Simulation summary

the aqueous conversion of [Te(C4H4O6)(OH)2] (seesaw, singlet, ligand bound by 1 alcohol O and 1 carboxyl O, protonated at alcohol O and carboxyl O) to [Te(C4H4O6)(OH)2(H2O)2] (octahedral, singlet, ligand bound by 1 alcohol O and 1 carboxyl O, protonated at alcohol O and carboxyl O), balanced by liquid water; ligand, in any protonation state: L-tartrate
functional: ωB97M-V/SMD//B3LYP-D4 with no outer waters
remark: not checked against measurements
Gibbs energy change under standard-state conditions at 25 °C: 19.3 kJ mol⁻¹